We ran r2SCAN+rVV10 on the etch step *NbF4 + *F → NbF5(g) (the Nb is an adatom, and takes F from the terrace) on Nb(110) with 7.3×10¹⁴ cm⁻² F adsorbed on the terrace (1.23 nm² cell) and found that its Nb-F separation at the saddle point (bond formed in the reaction) is 2.81 Å, its Nb–F separation at the saddle point (shortest of 3 bonds broken in the reaction) is 2.07 Å, its Nb–F separation at the saddle point (longest of 3 bonds broken in the reaction) is 3.38 Å and its lower bound on the imaginary-mode wavenumber of the transition state is 75 cm^-1.